With r2SCAN+rVV10, we obtain for diethylzinc adsorbed on a full inhibitor layer of aniline (bound by aniline + OH* → C6H6N* + H2O; 4.5 per nm²) on a-Al2O3 with an OH site density of 7.2 sites/nm² (in-plane cell area 1.11 nm²) (remark: one patch of a glass that a learned potential made; the slab has a lower form) a shortest distance from the molecule's Zn to an inhibitor's H of 2.64 Å, a height of the precursor's Zn above the undisturbed layer's top heavy atom of 1.6 Å and a net Bader charge of the adsorbed molecule of 0.00 e.